Computed values

With a learned potential, in random cells that it relaxed and DFT didn't, we obtain for K3 O10 Sc3 Zr2 (Cmcm) (pair: Sc Zr) an E_ord (MLIP energies, cells relaxed with the MLIP and not DFT) of 16 meV per atom. With a learned potential, in random cells that it relaxed and DFT didn't, we obtain for Mn3 O8 Si1 (P2) (pair: Mn Si) an E_ord (MLIP energies, cells relaxed with the MLIP and not DFT) of 0.0 meV per atom. Calculations on Fe1 Ni8 S8 (Fm3̄m) (pair: Fe Ni) with a learned potential, in random cells that it relaxed and DFT didn't yield an E_ord (MLIP energies, cells relaxed with the MLIP and not DFT) of 7 meV per atom.